{"formula": "bare Cu(110)", "case": "recoil ejection of Cu from the surface, kick 25° from the outward normal at a random open azimuth to the Cu atom, which has 7 Cu-Cu bonds to the surface and is outermost, 0.72 nm² cell at 0 K", "xc": "r2SCAN+rVV10 on r2SCAN geometries", "remark": "the same calculation in r2SCAN missed its lab check on differences between elements' cohesive energies", "unrelaxed removal energy of neutral Cu (all atoms fixed) [eV]": 4.48}
{"formula": "α-cristobalite SiO2(101) with 4.9 Q³ silanols per nm²", "case": "reaction O-[C3H9Si]* + Ru(EtCp)2 → O-Ru(EtCp)* + [C3H9Si]EtCp (Ru(EtCp)2 = bis(ethylcyclopentadienyl)ruthenium) at a full inhibitor layer of (dimethylamino)trimethylsilane (bound by SiMe3(NMe2) + H* → SiC3H9* + C2H7N; 2.5 per nm²), 1.63 nm² slab cell, gas phase at 10 Pa", "xc": "transition-state theory on ωB97M-V//r2SCAN+rVV10", "remark": "not checked against measurements; from a constrained structure, not a true saddle; the final products' energy is unknown; with estimated vibrations", "log10 of the site-normalized net reaction rate in s⁻¹ at 150 °C, with competing channels neglected": -58.7, "log10 of the site-normalized net reaction rate in s⁻¹ at 250 °C, with competing channels neglected": -48.2, "log10 of the site-normalized net reaction rate in s⁻¹ at 350 °C, with competing channels neglected": -40.9}